Task: estimate the r2SCAN+rVV10 result for a free-standing (-111) film of 6 cation layers cut from monoclinic (P21/c) ZrO2 (bare, doped with 2 Sc for Zr and 1 O vacancy per 44 Å² cell, dopants in the middle layers) (remark: not checked against measurements).
Answer: mean effective coordination number of Sc 5.85, mean bond length of Sc 2.114 Å, mean Bader charge of Sc 2.09 e, shortest distance from Sc to Sc 4.30 Å, shortest distance from Sc to O vacancy 2.25 Å and mean change in the bond vectors far from the dopants 0.05 Å